v2-sregTM predicts that V_Nb⁰ (site 2 of 3) in tantalum niobium oxide TaNb₃O₁₀ (space group #1) (28 atoms/cell) has a cell spin magnetic moment of 1.017 μ_B and a maximum local spin moment of 0.467 μ_B.

r²SCAN+rVV10 predicts that N substituting for O (site 7 of 7) in CsHS2O7 (space group P-1) (1 in 28) has a cell spin magnetic moment of 1 μ_B and a maximum local spin moment of 0.537 μ_B.

DFT-HSE06 gives Se substituting for S in Np4SO3 (space group Pm-3m) (1 in 4) a cell spin magnetic moment of 66.69 μ_B and a maximum local spin moment of 3.543 μ_B.

DFT-HSE06 gives P_Si (site 3 of 6) in Sn₃GeSi₆ (space group #8) (substituted fraction x = 1/18) (remark: doubtful) a cell spin magnetic moment of 0.500 μ_B and a maximum local spin moment of 0.035 μ_B.

DFT-PBEsol predicts that V_As⁰ (site 4 of 5) in In₂Al₅P₂As₅ (space group #8) (42 atoms/cell) (remark: doubtful) has a cell spin magnetic moment of 0.500 μ_B and a maximum local spin moment of 0.051 μ_B.

DFT-r2SCAN predicts that a neutral Te-on-Pb antisite in Pb3Mn3P2TeO14 (space group P321) (46-atom cell) (remark: not the ground state) has a cell spin magnetic moment of 30 μ_B and a maximum local spin moment of 4.236 μ_B.

r²SCAN+rVV10 predicts that Cr_Si in magnesium orthosilicate (Mg₂SiO₄) (space group #36) (substituted fraction x = 1/6) has a cell spin magnetic moment of 2 μ_B and a maximum local spin moment of 1.775 μ_B.

LDA+U predicts that Vac_K⁰ in K₂BaMnV₂O₈ (space group #164) (28 atoms/cell) has a cell spin magnetic moment of 9 μ_B and a maximum local spin moment of 4.577 μ_B.

LDA+SOC predicts that Hf_Mg in cubic magnesium germanide (substituted fraction x = 1/16) (remark: doubtful) has a cell spin magnetic moment of 0.224 μ_B and a maximum local spin moment of 0.037 μ_B.

DFT-PBEsol predicts that Acᵢ⁰ in AcCuTeO₆ (space group #149) (27 atoms/cell) (remark: doubtful: two programs disagree under PBEsol) has a cell spin magnetic moment of 3 μ_B.

AM05 predicts that Fe_Tc in lithium calcium technetium hydride LiCa₂TcH₆ (space group #225) (substituted fraction x = 1/4) has a cell spin magnetic moment of 1.001 μ_B and a maximum local spin moment of 0.724 μ_B.

vdW-DF-C09 gives Hf_V in niobium vanadium oxide NbVO₅ (space group #62) (substituted fraction x = 1/4) (remark: doubtful) a cell spin magnetic moment of 0.498 μ_B and a maximum local spin moment of 0.056 μ_B.